PBEsol ΔSCF on r2SCAN+rVV10 geometries gives a C atom (in C9H22O4V; bonded to 3 H and C; one of 6 alike) of the adsorbed product of the step O-H* + VO(OiPr)3 → O-V(OH)(OiPr)3* on (101) surface of α-cristobalite SiO2 with a single-silanol density of 4.9 nm⁻² (coverage 0.61 per nm²) (remark: not checked against measurements; the product may have lower forms) a core-level C 1s binding-energy shift (relative to C bonded to 3 H and C in gaseous VO(OiPr)3) of 0.00 eV.